## baddeleyite (zirconium oxide), interstitial O (O_{i}), net charge -2 e
r²SCAN results
Bader charge on a single O atom at 2.7 Å from the defect centre: -1.30 e
average net Bader charge of 2 oxygen atoms at a distance of 3.0 Å from the defect centre: -1.37 e
Bader charge on a single O atom at 3.1 Å from the defect centre: -1.36 e
Bader charge on a single Zr atom at 3.2 Å from the defect centre: 2.66 e
average net Bader charge of 2 zirconium atoms at a distance of 3.3 Å from the defect centre: 2.64 e
Bader charge on a single O atom at 4.2 Å from the defect centre: -1.36 e

## Al-doped anatase TiO2 with 2 Al substituting for Ti and 1 oxygen vacancy per 8 formula units, lowest arrangement found, (001) film at 0% biaxial strain, space group P-1, the ideal anatase cell's axes a ≤ b
PBEsol results
remark: not checked against measurements; the anatase cell is partly reconstructed
a: 3.428 Å
unit cell parameter b: 3.646 Å
c: 10.265 Å
V per formula unit: 31.32 Å³
maximum angular distortion of the unit cell from 90°: 12.0 deg

## amorphous In-Ga-Zn-O (In:Ga:Zn = 3:1:2), Ga atom (bonded to 4 O; 3.27 Å from the defect) at an O vacancy holding two H (charge 0; as two H on metals; the missing O was bonded to 2 In and 1 Ga; nearest metals Ga at 1.8 Å, In at 2.1 Å, In at 2.4 Å, Ga at 3.4 Å and Zn at 3.5 Å)
r²SCAN results
remark: not checked against measurements; a learned potential made the glass; with the core hole its sign may differ
initial-state Ga 1s core-level shift (CLS) from the mean Ga binding energy in the defect-free film: -0.03 eV
initial-state gallium 1s core-electron binding energy minus that of the same atom without the defect: 0.04 eV

## corundum-type gallia, Ge substitutional on Ga (Ge_{Ga}), +1 charge state, 1 × 10²⁰ defects per cm³, excluding phonon scattering by free carriers
r2SCAN + T-matrix and Boltzmann transport results
remark: this method missed its lab check on dopants that give free carriers; the defect's scattering is probably a little low
mode-averaged phonon-defect scattering rate at 1.5 THz with only the interatomic force constants (IFCs) perturbed: 0.067 ns⁻¹
mode-averaged phonon-defect scattering rate at 2 THz with only the interatomic force constants (IFCs) perturbed: 0.32 ns⁻¹
mode-averaged phonon-defect scattering rate at 3 THz with only the interatomic force constants (IFCs) perturbed: 3.6 ns⁻¹
mode-averaged phonon-defect scattering rate at 4 THz with only the interatomic force constants (IFCs) perturbed: 22 ns⁻¹
mode-averaged phonon-defect scattering rate at 6 THz with only the interatomic force constants (IFCs) perturbed: 14 ns⁻¹
mode-averaged phonon-defect scattering rate at 8 THz with only the interatomic force constants (IFCs) perturbed: 36 ns⁻¹

## 2H-tungsten disulphide in #194, Ga substitutional on W (Ga_{W})
DD-RSH-CAM results
remark: this method missed its lab check
q_min (lowest stable charge state): -2 e

## the gas-phase reaction OCHNCO → NHCO + CO
transition-state theory on ωB97M(2)//PBE0-D3(BJ) with Lindemann falloff results
remark: the same calculation in ωB97M-V missed its lab check on main-group rates
log10 k (s⁻¹) at 300 °C in 100 Pa N2: -7.0

## (001)-oriented o-HfO2 (Pca2_1) between two shorted SrVO3(001) electrodes terminated by VO2 planes, 8 cation planes thick, cubic perovskite SrVO3 strained to fit the film, abrupt single-domain model, polarization counted from cubic fluorite
LDA on r2SCAN+rVV10 geometries results
remark: the same calculation in HSE06 missed its lab check; the electrode is strained by up to 7.2%; an electrode reconstructed; sensitive to spin
electron barrier height for polarization directed away from the interface: 2.14 eV
EC − EF at the interface that the polarisation points towards: 2.70 eV
EF − EV at the interface that the polarisation points away from: 2.20 eV
hole barrier height for polarization directed toward the interface: 1.64 eV

## aqueous-phase hydrolysis by H2O of the Si–O bond of the SiO_xN_y model cluster Si(NH2)(OH)2-OSiH3, 3 additional explicit water molecules, pure water, associative mechanism
LC-ωPBE-D3(BJ)/SMD//B3LYP-D4 results
remark: this method missed its lab check; probably overstates the barrier, as another protonated group would leave first
Gibbs free energy barrier at 25 °C (largest rise from the reactants or any preceding minimum): 70.3 kJ/mol
log10 of the per-bond transition state theory rate in s⁻¹ at 25 °C in pure H2O: 0.5

## reaction Hf(Cp)* → Hf(cyclo[CCHCHCHCH])* + H* on Si-terminated HfSi(210) (axes b < c < a)
RPBE//rev-vdW-DF2 results
Ea from the adsorbed reactant: 1.07 eV

## a free-standing (110) film of 8 cation layers cut from polar orthorhombic (Pca21) HfO2, polar axis c, with 1 × (O replaced by NH) on each face per 36 Å² cell
r2SCAN on r2SCAN+rVV10 geometries results
remark: not checked against measurements; sensitive to the arrangement of H
abs(E_vac(top face) − E_vac(bottom face)): 0.01 eV

## H–Si(100)(2×1) with one Si–H bond per dimer atom, C atom (in C10H14IrO4; bonded to 3 H and C; one of 4 alike) of the adsorbed product of the step Si-H* + Ir(acac)3 → Si-Ir(acac)2* + Hacac, surface concentration Γ = 0.85 nm⁻²
PBEsol ΔSCF on r2SCAN+rVV10 geometries results
remark: its lab check passed, but had no case like this; the product may have lower forms
BE(C 1s) relative to E_vac of the surface prior to adsorption (single-line experimental calibration): 290.01 eV

## free pair of neutral neon atoms, lowest electronic state found, head-on collision, vs. center-of-mass energy
scalar-relativistic LDA results
remark: the same calculation in r2SCAN missed its lab check on noble gases' repulsion below 80 eV
distance of closest approach r0 at E = 1000 eV: 0.3072 Å
distance of closest approach r0 at E = 3000 eV: 0.176 Å

## W (wolfram) in #229, interstitial N diffusion, N in 4-fold W coordination at the rate-determining saddle point for three-dimensional diffusion
r²SCAN results
shortest N-W interatomic distance: 1.95 Å
distance between the N atom and the closest W site of the perfect lattice: 1.77 Å
N jump distance: 1.59 Å

## InAs (F-43m) with Mg on 3.12% of the In sites (5.6×10²⁰ cm⁻³), periodic array of neutral dopants, at the undoped r2SCAN+rVV10 lattice, no spin-orbit coupling
TASK on r2SCAN geometries results
remark: not checked against measurements
rms hole–defect scattering matrix element of the dopant multiplied by supercell volume Ω, for q = 0.52 Å⁻¹ at 0.24 eV from the valence band maximum: 15 eV Å³

## free-electron attachment to vapor-phase GaH3(OH2) releasing one hydrogen atom and leaving GaH2(OH2)⁻ as a loosely bound adduct of its fragments
PBE0-D3(BJ)//ωB97X-D3(BJ) results
remark: not checked against measurements
0 K thermochemical threshold energy: 2.06 eV

## gaseous Si(nPr)(OMe), name: methoxo(propyl)silicon
ωB97M-V//ωB97X-D3(BJ) results
Si 3p character of the excess-electron orbital in the relaxed anion: 84 %
O 2p character of the excess-electron orbital in the relaxed anion: 6 %
weight of the relaxed anion's excess-electron orbital outside the span of the occupied free-atom shells: 5 %
RMS radius of the excess-electron orbital in the relaxed anion: 2.3 Å